Calculated properties

| Crystal | System | Functional | Remark | Activation energy E<sub>a</sub> (reference: reactants adsorbed separately) [eV] |
|---|---|---|---|---|
| reaction MoCp(NH)* + H* → Mo(NH)* + CpH* on Mo/N-terminated β-Mo2N(001) | - | optB88-vdW//rev-vdW-DF2 | the same calculation in rev-vdW-DF2 missed its lab check; the saddle is only one stage's, and another may be higher; the barrier may be too low, as DFT didn't follow the whole path; DFT didn't follow the whole path; the saddle is mainly another motion than the bond's breaking | 2.37 |
| reaction Pt(acac)* + H* → Pt* + Hacac* on Si-terminated PtSi(011) (axes b < a < c) | Hacac: acetylacetone (enol), acac: acetylacetonate | rev-vdW-DF2 | this method missed its lab check; the barrier may be far too high, as the path may not begin at the reactant's lowest pose | 2.00 |
| Al-to-Ru transfer of CH<sub>3</sub>CH(CH<sub>2</sub>)CH<sub>3</sub> on Al-terminated RuAl(100) (Al(CH<sub>3</sub>CH(CH<sub>2</sub>)CH<sub>3</sub>)3Cl* + RuCl(CO)<sub>3</sub>* → Al(CH<sub>3</sub>CH(CH<sub>2</sub>)CH<sub>3</sub>)2Cl* + Ru(CH<sub>3</sub>CH(CH<sub>2</sub>)CH<sub>3</sub>)Cl(CO)<sub>3</sub>*) | - | optB88-vdW//rev-vdW-DF2 | the same calculation in rev-vdW-DF2 missed its lab check; a much lower path may exist | 1.84 |
| reaction Ir(Cp)* + H* → Ir* + CpH* on Si-terminated IrSi(011) (axes b < a < c) | - | RPBE//rev-vdW-DF2 | only an estimate, as no saddle converged | 2.83 |
| surface reaction Ti(CH<sub>3</sub>)Cl<sub>3</sub>(ads) + H(ads) → TiCl<sub>3</sub>(ads) + CH<sub>4</sub>(ads) on N/Ti-terminated TiN(100) | - | rev-vdW-DF2 | this method missed its lab check | 0.45 |
| the reaction cyclo[C(CH2CH3)(O)CHCCHCH]* + O* → cyclo[C(CH2CH3)(O)CCCHCH]* + OH* on Rh(211) | - | r²SCAN+rVV10//rev-vdW-DF2 | the same calculation in rev-vdW-DF2 missed its lab check; the slab's lower magnetic state isn't used | 1.04 |
| surface reaction hfac(ads) + H<sub>2</sub>O(ads) → Hhfac(ads) + OH(ads) on Ru(0001) | Hhfac: hexafluoroacetylacetone (enol), hfac: hexafluoroacetylacetonate | RPBE//rev-vdW-DF2 | a lower minimum lies just before the saddle | 0.26 |
| elementary step RhF6* + AlCl2* → RhF5* + AlCl2F* on Al/Rh-terminated RhAl(110) | - | RPBE//rev-vdW-DF2 | only an estimate, as no saddle converged; the top lies below the separated reactants or products | -1.02 |
| *WO(CH<sub>3</sub>)F<sub>3</sub> + *H → *WOF<sub>3</sub> + *CH<sub>4</sub> on W(110) | - | r²SCAN+rVV10//rev-vdW-DF2 | the same calculation in rev-vdW-DF2 missed its lab check | 1.35 |
| reaction TaCl<sub>5</sub>* + H* → TaCl<sub>4</sub>* + HCl* on Si-terminated TaSi<sub>2</sub>(10-12) | - | RPBE//rev-vdW-DF2 | - | 1.66 |
| step BI* + H* → HI* + B* on the (321) facet of Mo | - | r²SCAN+rVV10//rev-vdW-DF2 | the same calculation in rev-vdW-DF2 missed its lab check; only an estimate, as no saddle converged; the top lies below the separated reactants or products | 0.37 |
| the reaction NiCl2* + SiCl3* → NiCl* + SiCl4* on Si-terminated NiSi2(111) | - | rev-vdW-DF2 | this method missed its lab check; a lower minimum lies just before the saddle; only an estimate, as no saddle converged; further bonds break past the saddle | 0.58 |